Relaxed structures from a DFT study of these cases:
- the reaction TiH2* + F* + H2(g) → TiH3* + HF(g) at a top Ti atom (originally bonded to 4 O and 2 F) on fluorinated anatase TiO2(101), with 10.3 F per nm²
- the reaction TiH3* + F* → Ti vacancy + TiH3F(g) at a top Ti atom (originally bonded to 4 O and 2 F) on fluorinated anatase TiO2(101), with 10.3 F per nm²
- the reaction Ti* + 4 F* → Ti vacancy + TiF4(g) at a top Ti atom (originally bonded to 4 O and 2 F) on fluorinated anatase TiO2(101), with 10.3 F per nm²
- the reaction Ti* + 4 F* + 3 H2(g) → Ti vacancy + TiH3F(g) + 3 HF(g) at a top Ti atom (originally bonded to 4 O and 2 F) on fluorinated anatase TiO2(101), with 10.3 F per nm²
- the reaction TiH2* + F* + SiH4(g) → TiH3* + SiH3F(g) at a top Ti atom (originally bonded to 4 O and 2 F) on fluorinated anatase TiO2(101), with 10.3 F per nm²
- the reaction Ti* + 4 F* + 3 SiH4(g) → Ti vacancy + TiH3F(g) + 3 SiH3F(g) at a top Ti atom (originally bonded to 4 O and 2 F) on fluorinated anatase TiO2(101), with 10.3 F per nm²
- a top Ti atom (originally bonded to 4 O and 2 F) carrying 2 H (the surface has 2 F fewer) on fluorinated anatase TiO2(101), with 10.3 F per nm²
- a top Ti atom (originally bonded to 4 O and 2 F) carrying 3 H (the surface has 3 F fewer) on fluorinated anatase TiO2(101), with 10.3 F per nm²

They can include metastable forms and reference structures, such as a clean host or a free molecule. Learned potentials proposed many of the starting structures, and made any amorphous part.

A slab (21 F, 3 H, 84 O and 48 Ti atoms), relaxed in r2SCAN+rVV10 with the first 42 atoms held:
156
Lattice="11.3252 0 0 0 10.2475 0 0 0 35" pbc="T T F"
F 3.767 3.546 6.002
F 7.538 3.544 6.002
F 11.314 3.545 6
F 1.879 8.669 6.002
F 5.65 8.667 6.001
F 9.429 8.669 6.001
F 3.764 1.224 7.089
F 7.542 1.224 7.09
F 11.317 1.224 7.089
F 1.877 6.347 7.089
F 5.652 6.347 7.089
F 9.429 6.348 7.089
Ti 3.766 3.128 7.697
Ti 7.542 3.128 7.697
Ti 11.317 3.127 7.695
Ti 1.878 8.25 7.697
Ti 5.652 8.25 7.696
Ti 9.428 8.251 7.696
O 1.878 3.411 7.979
O 5.653 3.412 7.981
O 9.428 3.411 7.98
O 3.765 8.535 7.982
O 7.541 8.535 7.98
O 11.316 8.536 7.98
O 3.765 4.921 8.495
O 7.541 4.921 8.493
O 11.316 4.92 8.493
O 1.878 10.044 8.495
O 5.653 10.044 8.493
O 9.428 10.045 8.494
Ti 3.766 0.142 8.724
Ti 7.541 0.141 8.724
Ti 11.317 0.142 8.724
Ti 1.879 5.265 8.725
Ti 5.654 5.265 8.725
Ti 9.43 5.266 8.725
O 3.767 1.957 9.402
O 7.542 1.957 9.403
O 11.316 1.958 9.403
O 1.879 7.081 9.402
O 5.655 7.081 9.403
O 9.43 7.081 9.403
O 1.879 4.926 10.571
O 5.647 4.926 10.573
O 9.428 4.925 10.559
O 7.538 10.047 10.559
O 11.319 10.046 10.57
O 3.764 10.05 10.571
Ti 3.767 1.674 11.265
Ti 7.531 1.687 11.27
Ti 11.324 1.669 11.264
Ti 1.882 6.794 11.266
Ti 5.651 6.79 11.268
Ti 9.431 6.818 11.27
O 1.88 2.026 11.467
O 5.648 2.026 11.467
O 9.432 2.025 11.454
O 3.767 7.147 11.469
O 11.321 7.147 11.469
O 7.539 7.15 11.457
O 3.765 3.503 12.039
O 7.536 3.505 12.021
O 11.319 3.504 12.025
O 1.881 8.625 12.034
O 5.649 8.627 12.028
O 9.432 8.629 12.027
Ti 1.881 3.855 12.237
Ti 5.646 3.859 12.244
Ti 9.433 3.856 12.167
Ti 0.001 8.975 12.234
Ti 3.766 8.98 12.231
Ti 7.533 8.991 12.186
O 0.008 0.58 12.912
O 3.764 0.589 12.915
O 7.536 0.591 12.889
O 1.895 5.711 12.917
O 5.657 5.706 12.923
O 9.433 5.711 12.892
O 9.415 3.542 14.045
O 1.875 3.553 14.106
O 5.643 3.55 14.117
O 0.001 8.668 14.113
O 3.756 8.681 14.108
O 7.533 8.681 14.059
Ti 0.001 0.262 14.781
Ti 3.768 0.287 14.784
Ti 7.538 0.307 14.783
Ti 1.881 5.404 14.789
Ti 5.662 5.384 14.804
Ti 9.432 5.442 14.765
O 9.44 0.635 14.929
O 1.883 0.633 14.989
O 5.649 0.647 14.975
O -0.001 5.793 14.953
O 3.771 5.75 15.007
O 7.549 5.761 14.976
O 7.548 2.121 15.526
O 11.317 2.099 15.544
O 5.656 7.245 15.511
O 9.421 7.243 15.543
O 3.767 2.116 15.583
Ti 9.448 2.493 15.61
O 1.881 7.233 15.599
Ti 7.53 7.646 15.664
Ti 1.878 2.453 15.781
Ti 5.654 2.452 15.806
Ti 0 7.573 15.797
Ti 3.777 7.579 15.765
O 9.557 4.291 16.338
O 1.858 4.336 16.438
O 7.559 9.492 16.384
O 5.712 4.323 16.48
O 3.772 9.469 16.45
O 11.307 9.457 16.464
O 5.687 2.134 17.649
O 1.836 2.178 17.631
O 9.374 2.202 17.573
H 8.611 5.633 17.596
O 3.808 7.312 17.62
O 7.44 7.401 17.558
O 11.238 7.29 17.664
Ti 9.371 4.26 18.238
Ti 5.682 3.988 18.341
Ti 1.859 4.066 18.284
Ti 11.286 9.113 18.297
Ti 3.744 9.156 18.281
Ti 7.529 9.172 18.297
O 3.759 4.356 18.51
O 11.303 4.414 18.533
O 1.849 9.496 18.517
O 9.407 9.503 18.511
O 5.655 9.493 18.561
O 7.512 4.159 18.744
Ti 9.414 1.198 19.022
O 5.676 5.833 19.044
O 1.901 5.881 19.019
Ti 7.548 6.213 19.045
O 3.745 0.735 19.056
O 11.268 0.721 19.131
O 7.558 0.737 19.21
Ti 1.852 1.04 19.334
Ti 3.765 6.133 19.32
Ti 5.63 1.007 19.398
O 9.49 5.773 19.513
Ti 11.311 6.123 19.506
H 7.593 7.983 19.729
F 1.855 2.947 19.915
F 3.739 8.058 19.911
F 9.49 2.726 20.049
F 5.489 2.882 19.976
F 11.308 8.051 19.976
H 7.561 6.569 20.692
F 1.88 0.638 21.037
F 3.782 5.732 21.021
F 5.591 0.552 21.086
F 0.326 5.699 21.166

A slab (21 F, 3 H, 84 O and 48 Ti atoms), relaxed in r2SCAN+rVV10 with the first 42 atoms held:
156
Lattice="11.3252 0 0 0 10.2475 0 0 0 35" pbc="T T F"
F 3.767 3.546 6.002
F 7.538 3.544 6.002
F 11.314 3.545 6
F 1.879 8.669 6.002
F 5.65 8.667 6.001
F 9.429 8.669 6.001
F 3.764 1.224 7.089
F 7.542 1.224 7.09
F 11.317 1.224 7.089
F 1.877 6.347 7.089
F 5.652 6.347 7.089
F 9.429 6.348 7.089
Ti 3.766 3.128 7.697
Ti 7.542 3.128 7.697
Ti 11.317 3.127 7.695
Ti 1.878 8.25 7.697
Ti 5.652 8.25 7.696
Ti 9.428 8.251 7.696
O 1.878 3.411 7.979
O 5.653 3.412 7.981
O 9.428 3.411 7.98
O 3.765 8.535 7.982
O 7.541 8.535 7.98
O 11.316 8.536 7.98
O 3.765 4.921 8.495
O 7.541 4.921 8.493
O 11.316 4.92 8.493
O 1.878 10.044 8.495
O 5.653 10.044 8.493
O 9.428 10.045 8.494
Ti 3.766 0.142 8.724
Ti 7.541 0.141 8.724
Ti 11.317 0.142 8.724
Ti 1.879 5.265 8.725
Ti 5.654 5.265 8.725
Ti 9.43 5.266 8.725
O 3.767 1.957 9.402
O 7.542 1.957 9.403
O 11.316 1.958 9.403
O 1.879 7.081 9.402
O 5.655 7.081 9.403
O 9.43 7.081 9.403
O 1.878 4.923 10.57
O 5.646 4.923 10.572
O 9.428 4.925 10.562
O 7.538 10.048 10.559
O 11.317 10.049 10.57
O 3.764 10.051 10.567
Ti 3.767 1.699 11.271
Ti 7.539 1.687 11.27
Ti 11.315 1.67 11.263
Ti 1.874 6.794 11.268
Ti 5.659 6.79 11.27
Ti 9.431 6.79 11.262
O 1.878 2.028 11.464
O 5.651 2.029 11.464
O 9.431 2.021 11.464
O 3.767 7.149 11.465
O 7.542 7.147 11.457
O 11.319 7.143 11.47
O 3.765 3.505 12.041
O 7.535 3.505 12.027
O 11.319 3.502 12.031
O 1.879 8.626 12.026
O 5.651 8.626 12.022
O 9.432 8.628 12.022
Ti 9.431 3.846 12.237
Ti 1.87 3.856 12.229
Ti 5.656 3.862 12.238
Ti 3.767 8.989 12.171
Ti 7.545 8.987 12.189
Ti 11.315 8.973 12.236
O 0.005 0.582 12.915
O 3.766 0.596 12.908
O 7.539 0.589 12.894
O 1.886 5.707 12.912
O 5.668 5.702 12.919
O 9.434 5.71 12.901
O 1.869 3.548 14.108
O 5.646 3.546 14.117
O 9.413 3.544 14.079
O 3.752 8.69 14.073
O 7.542 8.677 14.058
O 11.315 8.669 14.11
Ti 3.77 0.333 14.777
Ti 7.557 0.309 14.78
Ti 11.31 0.27 14.78
Ti 1.863 5.397 14.788
Ti 5.684 5.376 14.807
Ti 9.433 5.387 14.767
O 11.319 5.785 14.949
O 1.883 0.639 14.992
O 5.654 0.647 14.98
O 9.44 0.631 14.96
O 3.771 5.748 14.969
O 7.557 5.75 14.976
O 7.546 2.116 15.542
O 5.657 7.245 15.474
O 3.768 2.12 15.57
O 11.322 2.091 15.575
O 1.881 7.234 15.561
O 9.422 7.233 15.573
Ti 3.778 7.592 15.588
Ti 7.551 7.638 15.67
Ti 1.864 2.461 15.771
Ti 5.673 2.458 15.793
Ti 9.446 2.452 15.826
Ti 11.312 7.567 15.796
O 1.845 4.349 16.442
O 9.57 4.295 16.379
O 3.774 9.451 16.428
O 7.57 9.472 16.385
O 5.732 4.332 16.484
O 11.306 9.446 16.459
O 3.803 7.258 17.524
O 5.669 2.138 17.646
O 1.863 2.196 17.635
O 9.362 2.209 17.641
H 8.584 5.583 17.649
O 7.389 7.371 17.56
O 11.28 7.282 17.665
Ti 5.689 3.954 18.349
Ti 1.851 4.052 18.292
Ti 9.392 4.199 18.28
Ti 11.273 9.109 18.284
Ti 3.742 9.204 18.253
Ti 7.543 9.16 18.288
O 3.762 4.388 18.406
O 0.006 4.456 18.527
O 1.859 9.458 18.523
O 9.411 9.487 18.548
O 5.647 9.449 18.567
O 7.47 4.164 18.774
O 3.745 0.706 18.994
O 11.302 0.741 19.044
Ti 3.781 6.22 18.974
O 7.521 0.746 19.123
Ti 7.544 6.194 19.062
O 1.959 5.845 19.182
O 5.632 5.809 19.194
Ti 1.832 1.027 19.31
Ti 5.657 0.982 19.377
Ti 9.425 1.106 19.351
O 9.498 5.791 19.534
Ti 11.292 6.134 19.552
H 7.617 7.973 19.724
F 1.897 2.938 19.918
F 9.518 2.948 19.933
F 3.756 7.952 19.88
F 5.408 2.853 19.97
F 11.323 8.053 19.982
H 7.609 6.586 20.697
F 1.897 0.63 21.012
F 9.437 0.645 21.042
F 5.581 0.532 21.065
F 0.284 5.685 21.213

A slab (21 F, 3 H, 84 O and 48 Ti atoms), relaxed in r2SCAN+rVV10 with the first 42 atoms held:
156
Lattice="11.3252 0 0 0 10.2475 0 0 0 35" pbc="T T F"
F 3.767 3.546 6.002
F 7.538 3.544 6.002
F 11.314 3.545 6
F 1.879 8.669 6.002
F 5.65 8.667 6.001
F 9.429 8.669 6.001
F 3.764 1.224 7.089
F 7.542 1.224 7.09
F 11.317 1.224 7.089
F 1.877 6.347 7.089
F 5.652 6.347 7.089
F 9.429 6.348 7.089
Ti 3.766 3.128 7.697
Ti 7.542 3.128 7.697
Ti 11.317 3.127 7.695
Ti 1.878 8.25 7.697
Ti 5.652 8.25 7.696
Ti 9.428 8.251 7.696
O 1.878 3.411 7.979
O 5.653 3.412 7.981
O 9.428 3.411 7.98
O 3.765 8.535 7.982
O 7.541 8.535 7.98
O 11.316 8.536 7.98
O 3.765 4.921 8.495
O 7.541 4.921 8.493
O 11.316 4.92 8.493
O 1.878 10.044 8.495
O 5.653 10.044 8.493
O 9.428 10.045 8.494
Ti 3.766 0.142 8.724
Ti 7.541 0.141 8.724
Ti 11.317 0.142 8.724
Ti 1.879 5.265 8.725
Ti 5.654 5.265 8.725
Ti 9.43 5.266 8.725
O 3.767 1.957 9.402
O 7.542 1.957 9.403
O 11.316 1.958 9.403
O 1.879 7.081 9.402
O 5.655 7.081 9.403
O 9.43 7.081 9.403
O 1.878 4.921 10.576
O 5.655 4.918 10.572
O 9.428 4.92 10.575
O 11.318 10.049 10.574
O 3.763 10.052 10.57
O 7.541 10.052 10.562
Ti 3.763 1.693 11.269
Ti 7.544 1.702 11.272
Ti 11.319 1.67 11.265
Ti 1.873 6.79 11.269
Ti 5.654 6.791 11.266
Ti 9.433 6.79 11.266
O 1.877 2.03 11.462
O 5.651 2.035 11.458
O 9.434 2.031 11.465
O 3.763 7.149 11.463
O 7.542 7.14 11.47
O 11.317 7.144 11.466
O 1.877 8.621 12.039
O 5.653 8.624 12.025
O 9.429 8.624 12.022
O 3.763 3.501 12.054
O 7.544 3.505 12.056
O 11.319 3.498 12.056
Ti 1.872 3.858 12.23
Ti 5.65 3.854 12.225
Ti 9.44 3.854 12.232
Ti 3.763 8.986 12.169
Ti 7.543 8.994 12.154
Ti 11.315 8.977 12.218
O 0.003 0.581 12.921
O 3.764 0.596 12.915
O 7.539 0.604 12.893
O 1.87 5.702 12.926
O 5.632 5.699 12.912
O 9.457 5.704 12.922
O 1.876 3.534 14.127
O 5.652 3.536 14.127
O 9.437 3.539 14.13
O 3.762 8.682 14.079
O 7.554 8.706 14.055
O 11.3 8.662 14.113
Ti 3.772 0.314 14.773
Ti 7.552 0.348 14.772
Ti 11.312 0.266 14.783
Ti 1.866 5.372 14.796
Ti 5.657 5.36 14.77
Ti 9.435 5.357 14.778
O 7.543 5.764 14.896
O 1.88 0.631 14.996
O 5.653 0.657 14.975
O 9.438 0.654 14.966
O 3.765 5.735 14.97
O 11.311 5.736 14.999
O 1.878 7.226 15.543
O 5.659 7.231 15.488
O 3.766 2.104 15.599
O 7.547 2.125 15.585
O 11.32 2.097 15.601
O 9.412 7.209 15.584
Ti 3.771 7.58 15.589
Ti 7.541 7.648 15.57
Ti 11.307 7.559 15.741
Ti 1.869 2.446 15.775
Ti 5.653 2.456 15.808
Ti 9.449 2.452 15.822
O 3.787 9.426 16.439
O 7.559 9.499 16.393
O 1.87 4.326 16.483
O 5.672 4.32 16.512
O 9.435 4.299 16.515
O 11.3 9.434 16.457
H 7.193 5.319 17.07
H 7.949 5.371 17.075
O 3.812 7.209 17.538
O 7.431 7.417 17.52
O 0.007 7.25 17.638
O 1.869 2.146 17.66
O 5.676 2.12 17.679
O 9.428 2.113 17.686
Ti 7.55 9.168 18.25
Ti 1.868 3.967 18.31
Ti 11.322 9.07 18.271
Ti 3.766 9.156 18.252
Ti 5.677 3.919 18.387
Ti 9.414 3.93 18.396
O 3.761 4.31 18.534
O 1.887 9.418 18.511
O 9.423 9.43 18.547
O 0.007 4.315 18.598
O 5.663 9.42 18.564
Ti 7.523 6.132 18.836
O 7.546 4.089 18.86
O 3.766 0.662 19.028
Ti 3.784 6.182 18.997
O 0.005 0.664 19.099
O 7.541 0.706 19.144
O 9.408 5.816 19.106
O 1.916 5.814 19.178
O 5.641 5.788 19.229
Ti 1.864 0.975 19.348
Ti 5.663 0.951 19.398
Ti 9.456 0.951 19.401
Ti 11.308 6.1 19.361
H 7.579 7.843 19.696
F 3.758 7.903 19.902
F 11.32 8.009 19.943
F 5.478 2.804 20.029
F 9.595 2.809 20.03
F 1.91 2.853 19.97
F 1.933 0.525 21.039
F 5.606 0.463 21.079
F 9.435 0.466 21.084
F 11.283 5.699 21.071

A slab (21 F, 3 H, 84 O and 48 Ti atoms), relaxed in r2SCAN+rVV10 with the first 42 atoms held:
156
Lattice="11.3252 0 0 0 10.2475 0 0 0 35" pbc="T T F"
F 3.767 3.546 6.002
F 7.538 3.544 6.002
F 11.314 3.545 6
F 1.879 8.669 6.002
F 5.65 8.667 6.001
F 9.429 8.669 6.001
F 3.764 1.224 7.089
F 7.542 1.224 7.09
F 11.317 1.224 7.089
F 1.877 6.347 7.089
F 5.652 6.347 7.089
F 9.429 6.348 7.089
Ti 3.766 3.128 7.697
Ti 7.542 3.128 7.697
Ti 11.317 3.127 7.695
Ti 1.878 8.25 7.697
Ti 5.652 8.25 7.696
Ti 9.428 8.251 7.696
O 1.878 3.411 7.979
O 5.653 3.412 7.981
O 9.428 3.411 7.98
O 3.765 8.535 7.982
O 7.541 8.535 7.98
O 11.316 8.536 7.98
O 3.765 4.921 8.495
O 7.541 4.921 8.493
O 11.316 4.92 8.493
O 1.878 10.044 8.495
O 5.653 10.044 8.493
O 9.428 10.045 8.494
Ti 3.766 0.142 8.724
Ti 7.541 0.141 8.724
Ti 11.317 0.142 8.724
Ti 1.879 5.265 8.725
Ti 5.654 5.265 8.725
Ti 9.43 5.266 8.725
O 3.767 1.957 9.402
O 7.542 1.957 9.403
O 11.316 1.958 9.403
O 1.879 7.081 9.402
O 5.655 7.081 9.403
O 9.43 7.081 9.403
O 1.882 4.923 10.572
O 5.651 4.923 10.573
O 9.427 4.92 10.562
O 7.54 10.047 10.559
O 11.318 10.049 10.564
O 3.766 10.052 10.569
Ti 3.767 1.677 11.265
Ti 7.532 1.681 11.283
Ti 11.322 1.693 11.268
Ti 1.885 6.792 11.267
Ti 5.658 6.791 11.267
Ti 9.421 6.796 11.269
O 1.883 2.03 11.465
O 5.648 2.03 11.468
O 9.429 2.024 11.457
O 3.767 7.146 11.468
O 7.541 7.141 11.461
O 11.317 7.147 11.464
O 3.766 3.505 12.045
O 7.535 3.502 12.036
O 11.321 3.504 12.031
O 1.881 8.627 12.023
O 5.654 8.628 12.016
O 9.428 8.627 12.017
Ti 9.426 3.849 12.204
Ti 1.885 3.859 12.242
Ti 5.647 3.861 12.246
Ti 3.77 8.977 12.221
Ti 7.538 9.006 12.183
Ti 11.319 8.983 12.176
O 0.001 0.592 12.9
O 3.765 0.589 12.91
O 7.528 0.579 12.903
O 1.885 5.71 12.916
O 5.646 5.709 12.918
O 9.432 5.693 12.901
O 9.427 3.518 14.07
O 1.886 3.554 14.117
O 5.645 3.556 14.125
O 3.775 8.679 14.096
O 7.532 8.664 14.057
O 11.323 8.683 14.067
Ti 0.003 0.31 14.769
Ti 3.767 0.296 14.778
Ti 7.524 0.264 14.835
Ti 1.886 5.393 14.794
Ti 5.668 5.394 14.799
Ti 9.41 5.372 14.775
O 7.544 5.743 14.946
O 9.429 0.608 14.954
O 1.886 0.657 14.979
O 5.641 0.652 14.987
O 3.77 5.747 15.003
O 11.312 5.746 14.96
O 7.537 2.094 15.546
O 11.312 2.105 15.545
O 1.876 7.239 15.525
O 9.429 7.234 15.455
O 3.767 2.121 15.602
O 5.661 7.235 15.556
Ti 7.544 7.64 15.643
Ti 11.303 7.588 15.615
Ti 9.419 2.436 15.71
Ti 3.765 7.577 15.741
Ti 1.881 2.467 15.808
Ti 5.65 2.467 15.814
O 9.407 4.259 16.401
O 0.021 9.45 16.414
O 7.514 9.416 16.408
O 3.758 9.459 16.422
O 1.842 4.363 16.467
O 5.711 4.365 16.479
O 7.669 7.231 17.532
O 11.246 7.271 17.526
O 9.406 2.102 17.606
O 1.835 2.199 17.636
O 5.705 2.204 17.647
O 3.745 7.307 17.616
H 9.482 5.833 18.102
Ti 0.01 9.171 18.245
Ti 9.415 3.863 18.268
Ti 1.872 4.14 18.332
Ti 5.696 4.157 18.344
Ti 3.758 9.152 18.251
Ti 7.49 9.052 18.441
O 3.764 4.388 18.513
O 11.212 4.388 18.548
O 9.442 9.448 18.49
O 1.887 9.506 18.489
O 5.626 9.512 18.485
O 7.649 4.433 18.618
O 11.316 0.703 19.02
O 3.757 0.771 19.012
Ti 11.003 6.234 19.029
O 7.537 0.678 19.108
O 1.801 5.851 19.089
O 5.665 5.873 19.092
Ti 7.951 6.331 19.09
H 9.518 7.185 19.239
Ti 1.891 1.06 19.292
Ti 5.643 1.062 19.291
Ti 3.78 6.175 19.338
Ti 9.416 0.923 19.351
F 9.44 2.81 19.943
F 1.839 2.982 19.915
F 5.69 2.992 19.917
O 7.488 7.948 19.872
F 0.155 7.972 19.88
F 3.76 8.077 19.912
H 9.507 5.499 20.004
F 9.482 0.455 21.037
F 1.869 0.679 21.003
F 5.594 0.699 21.007
F 3.729 5.751 21.037

A molecule (1 F, 3 H and 1 Ti atoms), relaxed in r2SCAN+rVV10:
5
pbc="F F F"
Ti -0.025 -0.005 -0.017
H -1.385 0.158 0.988
H -0.044 1.159 -1.255
H 0.063 -1.573 -0.664
F 1.39 0.261 0.947
